{"compound": "bare Ru(0001)", "system": "surface Ru atom (bonded to 9 Ru, and to C of the adsorbate; level with the adsorbate-free surface's top heavy atom; one of 3 alike) beside reacted AlMe2(OiPr) (split into C4H10AlO (on Ru) and CH3 (on Ru)), coverage 0.99 per nm²", "method": "r2SCAN on r2SCAN+rVV10 geometries", "remark": "other products may be lower", "ground-state q_Bader(Ru) [e]": 0.06, "final-state Bader charge of Ru, including the core-hole charge [e]": -0.22}
{"compound": "a-SiBCN (8 at.% H, Si28B24N54C8H10 supercell)", "system": "one H2 molecule, lowest-energy interstitial site of one cell, centre 2.82 Å from the nearest pristine host atom, shortest nonbonded contact H···H 2.68 Å", "method": "PBE0-D3(BJ) on r2SCAN+rVV10 geometries", "remark": "not checked against measurements; the glass is a bond-switching model; for the intact gas, which may also react with the glass", "E_sol (vs. free gas, < 0 if bound) [eV]": -0.20}
{"compound": "isolated system of one neutral sodium atom and one neutral cesium atom", "system": "lowest-energy electronic solution found", "method": "scalar-relativistic r2SCAN", "energy of the next electron configuration found above the lowest at 1 Å separation [eV]": 0.25, "energy of the next electron configuration found above the lowest at 1.1 Å separation [eV]": 0.40, "energy of the next electron configuration found above the lowest at 1.2 Å separation [eV]": 0.57, "energy of the next electron configuration found above the lowest at 1.3 Å separation [eV]": 0.71, "energy of the next electron configuration found above the lowest at 1.4 Å separation [eV]": 0.81, "energy of the next electron configuration found above the lowest at 1.5 Å separation [eV]": 0.85}
{"compound": "BH2OC(CF3)(CHC(CF3)(O))(ads) → BHOC(CF3)(CHC(CF3)(O))(ads) + H(ads) on Rh(211)", "method": "harmonic transition-state theory on r2SCAN+rVV10//rev-vdW-DF2", "remark": "the same calculation in rev-vdW-DF2 missed its lab check on barriers; the slab's lower magnetic state isn't used", "log10 of the rate constant of the forward reaction in s⁻¹ at 200 °C": 10.9, "log10 of the rate constant of the forward reaction in s⁻¹ at 300 °C": 11.4, "log10 of the rate constant of the forward reaction in s⁻¹ at 400 °C": 11.7, "log10 k_b (s⁻¹ per site, unit coverages) at 300 °C": 7.5, "log10 of the reaction probability per gas-surface collision at 300 °C": 0.0}
{"compound": "amorphous SiO2 (densified)", "system": "one CH4 molecule, guest in the most stable position of one cell, its centre 2.84 Å from the nearest atom of the empty glass, nearest guest–host pair H–O at 2.25 Å", "method": "r2SCAN+rVV10", "remark": "not checked against measurements; the glass is a bond-switching model", "E_sol (vs. free gas, < 0 if bound) [eV]": 0.11, "ZPE correction to the solution energy [eV]": 0.11}
{"compound": "ordered Ga0.125Al0.875N", "space_group": "Cm, monoclinic", "system": "Ta(Al), alloy with ordered site occupancy, 4b crystallographic site with 4 adjacent nitrogen atoms, 1.89 Å away on average", "method": "DD-RSH-CAM", "d_min(Ta–N), q = -1 [angstrom]": 1.94, "displacement of Ta from the lattice site in charge state -1 [angstrom]": 0.32, "d_min(Ta–N), q = -2 [angstrom]": 1.87, "displacement of Ta from the lattice site in charge state -2 [angstrom]": 0.42}
{"compound": "ZrN", "space_group": "Fm-3m, cubic", "system": "Na(Zr)", "method": "r2SCAN meta-GGA", "Na Bader charge [e]": 0.82, "local magnetic moment on Na [μ_B]": 0.0, "relaxation volume [Å3]": -0.2, "shortest sodium-nitrogen distance [angstrom]": 2.36}
{"compound": "the reaction HCOOH* + F* → HCOO* + HF* on Ir(111) precovered with 11.6 F per nm²", "system": "1.03 nm² cell", "method": "optB88-vdW//rev-vdW-DF2", "remark": "the same calculation in rev-vdW-DF2 missed its lab check on clean surfaces' barriers; only an estimate, as no saddle converged", "E_act vs. separately adsorbed reactants [eV]": 0.59, "coverage-induced shift of the transition-state energy from its clean-surface value, both relative to the gas phase [eV]": -0.14}